{"formula": "clean Cu(100)", "case": "Ti atom (in C6H18N3Ti; bonded to 3 N, and to 3 Cu of the surface) of the adsorbed product of the step Ti(NMe2)4 → Ti(NMe2)3* + NMe2*, at a coverage of 0.99/nm²", "xc": "RPBE ΔSCF on r²SCAN+rVV10 geometries", "remark": "its lab check passed, but had no case like this; its calibration, in a metal, may not carry over; the product may have lower forms; less sure for a transition metal in a compound", "binding energy of the Ti 2p3/2 photoemission line (zero at the Fermi level, calibrated using one measured line) [eV]": 455.06}
{"formula": "bare C54-TiSi2(001)", "case": "surface Ti atom (bonded to 8 Si, and to Cl of the adsorbate; 0.1 Å above the adsorbate-free surface's top heavy atom; one of 2 alike) beside reacted PCl3 (split into P (on Si and Ti) and 3 × Cl (on Ti)), coverage 0.64 per nm²", "xc": "PBEsol ΔSCF on r²SCAN+rVV10 geometries", "remark": "its lab check passed, but had no case like this; the thin slab distorts; the surface is metastable, as it has a lower form; its calibration, in a metal, may not carry over; other products may be lower", "binding energy of the Ti 2p3/2 photoemission line (zero at the Fermi level, calibrated using one measured line) [eV]": 454.17}
{"formula": "clean Ti(0001)", "case": "surface Ti atom (bonded to 9 Ti, and to S of the adsorbate; 0.2 Å above the adsorbate-free surface's top heavy atom; one of 2 alike) beside reacted EtSH (split into C2H5S (on Ti) and H (on Ti)), at a coverage of 0.84/nm²", "xc": "RPBE ΔSCF on r²SCAN+rVV10 geometries", "remark": "its lab check passed, but had no case like this; other products may be lower", "binding energy of the Ti 2p3/2 photoemission line (zero at the Fermi level, calibrated using one measured line) [eV]": 453.83, "ΔEB(Ti 2p3/2) relative to the substrate line [eV]": 0.10}
{"formula": "clean W(110)", "case": "Ti atom (bonded to 4 N) of intact adsorbed Ti(NMe2)4, at a coverage of 0.88/nm²", "xc": "PBEsol ΔSCF on r²SCAN+rVV10 geometries", "remark": "its lab check passed, but had no case like this; its calibration, in a metal, may not carry over; at best metastable, as a reacted form is lower; less sure for a transition metal in a compound", "binding energy of the Ti 2p3/2 photoemission line (zero at the Fermi level, calibrated using one measured line) [eV]": 454.69}
{"formula": "AlN(10-10) fully covered with Al-OH and N-H groups (one OH per top Al, one H per top N)", "case": "Ti atom (bonded to 4 Cl, and to 2 O of the surface) of intact adsorbed TiCl4, at a coverage of 1.08/nm²", "xc": "r²SCAN ΔSCF on r²SCAN+rVV10 geometries", "remark": "its lab check passed, but had no case like this; the surface is metastable, as it has a lower form; its calibration, in a metal, may not carry over; less sure, as electrons probably drifted into a level that the hole pulls down; less sure for a transition metal in a compound", "BE(Ti 2p3/2) relative to E_vac of the surface prior to adsorption (single-line experimental calibration) [eV]": 463.11}
{"formula": "amorphous HfO2 and amorphous SiO2 between TiN(001) electrodes with 1.7 more O per nm²", "case": "Ti atom (bonded to 1 H at 1.76 Å and 6 N at 2.12 to 2.20 Å; bonded to the added H; 4.2 Å into the electrode from the electrode's outer plane against the amorphous HfO2) at interstitial H (3.2 Å into the electrode from the electrode's outer plane against the amorphous HfO2) in a stack", "xc": "LAK ΔSCF on r²SCAN geometries", "remark": "atoms' shifts narrowly missed their lab check; one small model of the interface; the stack has a lower, rebuilt form", "Ti 2p3/2 CEBE (zero at EF, scale calibrated to one measured line) [eV]": 454.86, "ΔBE of Ti 2p (reference: mean line inside the electrode, defect absent) [eV]": -0.14}
{"formula": "clean anatase-TiO2(101) slab", "case": "surface Ti atom (bonded to 5 O, and to As of the adsorbate; 0.8 Å below the adsorbate-free surface's top heavy atom) beside intact adsorbed AsH3, at a coverage of 0.86/nm²", "xc": "HSE06 ΔSCF on r²SCAN+rVV10 geometries", "remark": "its lab check passed, but had no case like this; its calibration, in a metal, may not carry over; less sure for a transition metal in a compound", "BE(Ti 2p3/2) relative to E_vac of the surface prior to adsorption (single-line experimental calibration) [eV]": 463.51}
{"formula": "clean TiN(100)", "case": "surface Ti atom (bonded to H and 5 N; level with the adsorbate-free surface's top heavy atom) beside reacted BuPO3H2 (split into C4H10O3P (on Ti) and H (on Ti)), at a coverage of 0.56/nm²", "xc": "PBEsol ΔSCF on r²SCAN+rVV10 geometries", "remark": "its lab check passed, but had no case like this; its calibration, in a metal, may not carry over; other products may be lower", "binding energy of the Ti 2p3/2 photoemission line (zero at the Fermi level, calibrated using one measured line) [eV]": 454.87}